Computed values

According to HSE06 on r2SCAN geometries, an In atom (bonded to 5 O; 3.34 Å from the defect) at an O vacancy (charge +2; the missing O was bonded to 1 In and 3 Zn; nearest metals Zn at 2.0 Å, Zn at 2.0 Å, Zn at 2.3 Å, In at 2.7 Å and In at 3.3 Å) in amorphous oxide of In and Zn in the atomic ratio 2:1 (remark: such values missed their lab check, which had only other elements; a learned potential made the glass) has a ¹¹⁵In NMR quadrupolar coupling parameter C_Q of 205 MHz.

According to r2SCAN+rVV10, C2H4 adsorbed on amorphous InGaZnO4 with 6.9 OH per nm² (coverage 0.86 per nm², intact) (remark: one small patch, and a learned potential made the glass; the surface is metastable, as it has a lower form; a bond of the surface opens) has a closest bonding distance of adsorbate C to surface Ga of 1.97 Å, a closest bonding distance of adsorbate C to surface O of 1.44 Å, a largest change in d(C–C) from the free to the adsorbed molecule of 0.202 Å and a maximum change in C–H bond length upon adsorption of 0.011 Å.

According to rev-vdW-DF2, the reaction cyclo[C(CH2CH3)(O)CHCHCHCHCH]* → PhEt* + O* on Mo(110) (PhEt: ethylbenzene) (remark: not checked against measurements) has a Δ_rE for separately adsorbed species of -1.81 eV.

According to r2SCAN on r2SCAN+rVV10 geometries, a Nb atom (bonded to 5 F, and to O of the surface) of intact adsorbed NbF5 on hydroxylated α-cristobalite SiO2(101) (single silanols, 4.9 OH/nm²) (areal coverage of 0.61 per square nanometer) has a Bader charge on Nb in the ground state of 3.07 e.

According to HSE06 on r2SCAN+rVV10 geometries, tetragonal (P42/nmc) Hf0.5Zr0.5O2 doped with 6.25 at.% Ce (cation basis) (epitaxially strained to the (111) plane of the polar phase at -1% biaxial strain, in its own lowest-energy orientation, single Hf15Zr15Ce2O64 SQS) (remark: the same calculation in r2SCAN+rVV10 missed its lab check) has an energy relative to the polar o-phase (Pca2_1) film of 38.4 meV per formula unit.

According to PBEsol + Boltzmann transport with electron-phonon scattering, elemental ruthenium has an electrical resistivity due to phonon scattering at 295 K, current along a of 6.51 μΩ-cm, a ρ_ph along the c axis at 295 K of 5.02 μΩ-cm, a resistivity due to phonon scattering at T = 295 K (1/σ_avg, with σ averaged over directions) of 5.92 μΩ-cm and a carrier mean free path of the electrons at 295 K, as the ρλ product over the electron-phonon resistivity of 7.75 nm.

At the rev-vdW-DF2 level, the reaction Ir(CH2CHCHCH2)(Cp)* → Ir(cyclo[CCHCHCHCH])(CH2CHCHCH2)* + H* on Ir(211) (remark: this method missed its lab check; the barrier may be far too high, as the path may not begin at the reactant's lowest pose; DFT didn't follow the whole path) shows a reaction barrier measured from the adsorbed reactant of 0.88 eV and a transition-state energy relative to the gas-phase reactant of -3.58 eV.

At the rev-vdW-DF2 level, CH3C(CH2)C(CH2)CH2 adsorbed on Ru/Si-terminated CsCl-type RuSi(110) shows a net QTAIM charge on the adsorbate of -0.75 e, an adsorption-induced work function change at a coverage of one adsorbate per 0.97 nm² of -0.96 eV and a highest harmonic vibrational frequency of the adsorbate of 3131 cm-1.

At the scalar-relativistic ωB97M-V level, a pair of neutral Co and Ta atoms in vacuum (zero of energy at infinitely separated atoms, lowest electronic state obtained) (remark: not checked against measurements; lacks spin-orbit coupling, which matters here) shows an interaction energy at a separation of 1.6 Å of 2.912 eV, an interaction energy at a separation of 1.8 Å of 0.167 eV and an interaction energy at a separation of 2 Å of -0.697 eV.

At the DFT-r2SCAN level, an O atom (bonded to 2 In, 1 Ga and 1 Zn; 2.57 Å from the defect) at interstitial H (charge -1; as H on metal; nearest metals Zn at 1.6 Å, Ga at 1.8 Å, In at 3.0 Å, Zn at 3.5 Å and In at 3.5 Å) in amorphous InGaZnO_x (In/Ga/Zn molar ratio 2/1/2) (remark: not checked against measurements; a learned potential made the glass; usually not the lowest form at this charge; includes a lasting rearrangement of the glass; without the cell's charged background, about 0.2 eV higher per unit of positive charge; with the core hole its sign may differ) shows a ΔE_B(O 1s, initial state) with respect to the pristine-film O average of -0.08 eV and a change in the atom's initial-state O 1s binding energy on introducing the defect of 0.17 eV.

According to r2SCAN+rVV10, Al grown pseudomorphically on Au(110) (remark: this method missed its lab check on wetting) has a formation energy per atom of monolayer 3 relative to the unstrained bulk metal of -0.19 eV and an energy to add 2 monolayers together from the unstrained bulk metal, per cell with one atom in each of -0.63 eV.

According to r2SCAN+rVV10, the reaction P-O + H2O → P-OH + H-O of one molecule with one P-O bond in PSG with a cation fraction P/(P + Si) of 1/9 (model Si32P4O74) (one representative 1.57 Å P–O bond in a 132° P–O–Si linkage, with 4 O ligands on the attacked P and 1 P and 1 Si on the leaving O) (remark: the glass is a bond-switching model; the highest of 2 saddles; the H passes by way of another atom; a higher saddle may lie on the way) has a transition-state ΔZPE with respect to the free molecule and the bare glass of 0.01 eV.

According to RPBE//rev-vdW-DF2, the elementary step Ta(HBr)(NH)Br(ad) → Ta(NH)Br(ad) + HBr(ad) on ε-TaN(10-11) terminated by N atoms (remark: the saddle is mainly another motion than the bond's breaking; further bonds break past the saddle) has a reaction barrier measured from the adsorbed reactant of 0.58 eV.

At the transition-state theory on optB88-vdW//r2SCAN+rVV10 level, the reaction Si-H* + HfI4 → Si-HfI3* + HI on H-passivated Si(100)-2×1 with each dimer atom bonded to one H (10 Pa gas pressure, 1.18 nm² cell) (remark: r2SCAN+rVV10 missed its lab check on sticking probabilities; with estimated vibrations) shows a log10 of the net rate per site in s⁻¹ at 150 °C, ignoring competing reactions of -14.8, a log10 of the net rate per site in s⁻¹ at 250 °C, ignoring competing reactions of -12.3, a log10 of the net rate per site in s⁻¹ at 350 °C, ignoring competing reactions of -10.6 and a log10 of the net rate per site in s⁻¹ at 450 °C, ignoring competing reactions of -9.3.

At the DFT-HSE06 level, an O vacancy near the interface of amorphous Al2O3 on the (001) surface of bixbyite In2O3 (0.1 Å into the bixbyite In2O3 from interface 2, total charge 0, reaction: the O vacancy + H2 → 2 H on its cations) (remark: one path at one site in one model; may include a change elsewhere in the stack; more than one step, with one saddle converged; not checked against measurements) shows an E_TS − E(site⁰) − E(H2, gas) of 2.13 eV.

According to HSE06 on r2SCAN geometries, a Zn atom (bonded to 5 O and 1 H; to 5 O without the defect; 1.86 Å from the defect) at interstitial H (charge -1; as H on metal; nearest metals Zn at 1.7 Å, Zn at 1.9 Å, In at 2.2 Å, Zn at 2.7 Å and Ga at 3.5 Å) in amorphous InGaZnO_x (In/Ga/Zn molar ratio 1/1/2) (remark: such values missed their lab check; a learned potential made the glass; usually not the lowest form at this charge) has a QCC C_Q for Zn-67 of 21.9 MHz.

According to r2SCAN on HSE06 geometries, interstitial Au in beta-Si3N4 (P63/m) (charge -2, spin 1/2, about Cs symmetry, nucleus: Si with 4 N at 1.69 to 1.75 Å, 3.17 Å from the atom with the most spin, mean of 2 alike) (remark: this charge is never the stable one; the isotropic part lacks core polarization) has an A_iso(²⁹Si) of -59.4 MHz and a silicon-29 dipolar hyperfine coupling constant (A∥ − A_iso)/2 of -3.00 MHz.

According to transition-state theory on optB88-vdW//r2SCAN+rVV10, the reaction [C2H2N3]* + MoO2Cl2 → Cl* + [C2H2N3]MoO2Cl* at a full inhibitor layer of 1,2,4-triazole (bound by triazole → C2H2N3* + ½ H2; 5.6 per nm²) on bare TiN(100) (1.78 nm² cell, gas at 10 Pa) (remark: not checked against measurements; from a constrained structure, not a true saddle; with estimated vibrations) has a base-10 logarithm of the unimolecular rate constant from the adsorbed state in s⁻¹ at 400 °C of -22.2.

At the rev-vdW-DF2 level, CH3 on the mixed aluminum/nickel-terminated NiAl (110) surface (remark: this method missed its lab check on binding energies) shows a ΔG_ads (harmonic approximation, 200 °C, 10 Pa) of -0.46 eV, a ΔG_ads (harmonic approximation, 300 °C, 10 Pa) of -0.21 eV and a ΔG_ads (harmonic approximation, 400 °C, 10 Pa) of 0.03 eV.

At the DFT-HSE06 level, Au-for-S substitution in a freestanding 1T-phase SnS2 monolayer (remark: such sites, shapes and spins missed their lab check) shows a total magnetic moment (spin only) in charge state +1 of 0.0 μ_B, a nearest-neighbor distance of the Au atom (to Sn) in the +1 charge state of 2.78 Å, a Bader charge of Au for the defect in charge state +1 of -0.38 e, a total magnetic moment (spin only) in charge state 0 of 1 μ_B, a nearest-neighbor distance of the Au atom (to Sn) in the 0 charge state of 2.76 Å and a Bader charge of Au for the defect in charge state 0 of -0.39 e.

At the HSE06 on r2SCAN+rVV10 geometries level, vacancy-compensated Ba-doped HfO2 in the antipolar Pbca structure, 3.12% Ba on cation sites, 1.56% V_O on O sites (epitaxially strained to the (001) plane of the polar phase at -1% biaxial strain, in its own lowest-energy orientation, single Hf31BaO63 SQS) (remark: not checked against measurements) shows a calculated band gap (counting any defect levels) of 5.82 eV.

At the DFT-r2SCAN level, an O atom (of a hydroxyl; neighbours In at 2.17 Å (which has 5 O), In at 2.19 Å (5 O), In at 2.61 Å (6 O); H at 0.971 Å; 0.97 Å from the defect) at an O vacancy holding two H (charge +2; as one H on metal and a hydroxyl; the missing O was bonded to 4 In; nearest metals In at 1.9 Å, In at 2.2 Å, In at 2.3 Å, In at 2.5 Å and In at 3.7 Å) in amorphous In2O3 (remark: not checked against measurements; a learned potential made the glass; without the cell's charged background, about 0.2 eV higher per unit of positive charge; with the core hole its sign may differ) shows a ΔE_B(O 1s, initial state) with respect to the pristine-film O average of 1.59 eV and a change in the atom's initial-state O 1s binding energy on introducing the defect of 1.85 eV.

At the rev-vdW-DF2 level, CH3-covered Cu(111) (in-plane cell area 0.9 nm²) shows an average adsorption energy per adsorbate at a coverage of 8.9 nm⁻² (negative if bound) of -1.51 eV and an average adsorption energy per adsorbate at a coverage of 10.0 nm⁻² (negative if bound) of -1.43 eV.

At the DFT-r2SCAN level, an O vacancy with added N near the interface of SiO2 on Si0.5Ge0.5(001) strained to Si (depth in Si0.5Ge0.5 = 0.3 Å, relative to interface 1) (remark: one site in one model; not checked against measurements) shows an E_bind of N (isolated-atom reference, positive = stable against loss of the atom), same charge 0 with and without the atom of 5.88 eV, a binding energy of N in the p-type limit (E_F at the Si0.5Ge0.5 VBM, free-atom reference, positive if bound) of 6.23 eV, a binding energy with respect to free atomic nitrogen for a mid-gap Fermi level in Si0.5Ge0.5 (positive means favourable) of 6.44 eV and a BE w.r.t. free N atom (positive = bound, E_F at Si0.5Ge0.5 CB edge) of 6.65 eV.